| compound | space group | functional | result |
|---|---|---|---|
| Ba3CaSn2Sb4 | C2 | PET-MAD-S 1.6 (machine-learned potential) | G_VRH 15.09 GPa; E_VRH 39.14 GPa; max. Γ phonon freq. (computed cell) 144.9 cm⁻¹; enthalpy of mixing ΔH_mix from the Immm end members Ba2SnSb2 and Ca2SnSb2 20.83 meV atom⁻¹; ν_VRH 0.297; longitudinal wave velocity of the polycrystalline aggregate 3.053 km s⁻¹ |
| Co2Ni3PtSi6 | Pm, No. 6 | PET-OMat-S (machine-learned potential) | G_VRH 68.52 GPa; E_VRH 182.8 GPa; max. Γ phonon freq. (computed cell) 445.9 cm⁻¹; enthalpy of mixing ΔH_mix from the P21/m end members CoNi2Si3 and CoPt2Si3 11.03 meV atom⁻¹; ν_VRH 0.334; longitudinal wave velocity of the polycrystalline aggregate 6.033 km s⁻¹ |
| spinel zinc aluminum selenide | - | DFT-PBEsol | G_VRH 36.18 GPa; E_VRH 93.41 GPa; elastic stiffness constant C11 101.8 GPa; elastic stiffness constant C12 60.75 GPa; elastic stiffness constant C44 52.86 GPa; ν_VRH 0.291 |
| Pd6NiAg2Sn3 | C2/m | SevenNet-l3i5 (machine-learned potential) | G_VRH 35.02 GPa; E_VRH 96.75 GPa; max. Γ phonon freq. (computed cell) 185.5 cm⁻¹; enthalpy of mixing ΔH_mix from the P4/mmm end members Pd2NiSn and Pd2AgSn 8.597 meV atom⁻¹; ν_VRH 0.381; longitudinal wave velocity of the polycrystalline aggregate 4.174 km s⁻¹ |
| Au2Mg3Y2 | Cmmm, No. 65 | PET-OMat-S (machine-learned potential) | G_VRH 14.58 GPa; E_VRH 39.91 GPa; max. Γ phonon freq. (computed cell) 254.0 cm⁻¹; ν_VRH 0.369; longitudinal wave velocity of the polycrystalline aggregate 3.341 km s⁻¹; polycrystalline transverse sound velocity 1.524 km s⁻¹ |
| Ba3Bi3In2Sb | Cm, No. 8 | MACE-MPA-0 (machine-learned potential) | G_VRH 10.76 GPa; E_VRH 28.01 GPa; max. Γ phonon freq. (computed cell) 114.4 cm⁻¹; enthalpy of mixing ΔH_mix from the C2/m end members Ba3In2Bi4 and Ba3In2Sb4 0.082 meV atom⁻¹; ν_VRH 0.302; longitudinal wave velocity of the polycrystalline aggregate 2.389 km s⁻¹ |
| InMg2Y3Zn3 | Amm2, No. 38 | PET-OMAD-S (machine-learned potential) | G_VRH 32.58 GPa; E_VRH 82.41 GPa; max. Γ phonon freq. (computed cell) 256.3 cm⁻¹; enthalpy of mixing ΔH_mix from the P-62m end members MgYZn and InYZn -24.91 meV atom⁻¹; ν_VRH 0.265; longitudinal wave velocity of the polycrystalline aggregate 4.371 km s⁻¹ |
| KPbRb3SnZn2 | Pm, No. 6 | PET-OMat-S (machine-learned potential) | G_VRH 6.83 GPa; E_VRH 17.15 GPa; max. Γ phonon freq. (computed cell) 203.4 cm⁻¹; enthalpy of mixing ΔH_mix from the Pm end members Rb3KZn2Pb2 and Rb3KZn2Sn2 0.145 meV atom⁻¹; ν_VRH 0.256; longitudinal wave velocity of the polycrystalline aggregate 2.333 km s⁻¹ |
| Ga2O4Pb | Fd-3m, No. 227 | MACE-MPA-0+D3(BJ) (machine-learned potential) | G_VRH 8.40 GPa; E_VRH 24.61 GPa; elastic stiffness constant C11 134.7 GPa; elastic stiffness constant C12 107.9 GPa; elastic stiffness constant C44 6.09 GPa; max. Γ phonon freq. (computed cell) 630.0 cm⁻¹ |
| Pd4Pt5Rh | P4/mmm, No. 123 | PET-MAD-S 1.6 (machine-learned potential) | G_VRH 49.81 GPa; E_VRH 138.0 GPa; elastic stiffness constant C11 283.6 GPa; elastic stiffness constant C12 146.4 GPa; elastic stiffness constant C13 175.1 GPa; elastic stiffness constant C33 241.2 GPa |
| C2O6SrZn | R-3, No. 148 | MACE-MPA-0 (machine-learned potential) | G_VRH 28.63 GPa; E_VRH 77.04 GPa; elastic stiffness constant C11 155.7 GPa; elastic stiffness constant C12 75.91 GPa; elastic stiffness constant C13 54.78 GPa; elastic stiffness constant C33 95.94 GPa |
| CoFe7 | Fmmm, No. 69 | EAM (force field) | G_VRH 27.58 GPa; E_VRH 76.52 GPa; ν_VRH 0.387; longitudinal wave velocity of the polycrystalline aggregate 4.336 km s⁻¹; polycrystalline transverse sound velocity 1.860 km s⁻¹; elastic-constant Debye temperature T_D 275.6 K |